Ag2MgSr2 (space group P4/mbm) was studied in r2SCAN, where its average volume per atom equals 29.8 Å³/atom.

Within RPA, on RPBE's structures, a ZrScN2(110) slab (space group P4/mmm) (sites: 1) is found to have an adsorption energy ΔE_ads of H at the random-phase approximation (RPA) level of 0.12 eV, an adsorption energy ΔE_ads of Cl at the random-phase approximation (RPA) level of -2.08 eV and an E_ads(H) − E_ads(Cl) (RPA) of 2.20 eV.

Within r2SCAN, an Ag5Pd6Sb(100) slab (space group Immm) is found to have a surface formation energy of 1.20 J/m^2.

Within r2SCAN+rVV10, GaZn2NaSe4 (space group I-42m) is found to have a mass per unit volume of 4.61 g/cm³, an energy above the convex hull of competing phases of 52 meV/atom and a cohesion energy of 3.15 eV atom⁻¹.